Calculated properties

r²SCAN+rVV10 gives Rb3AcBr6 (No. 14) a formation energy of -2.12 eV/atom.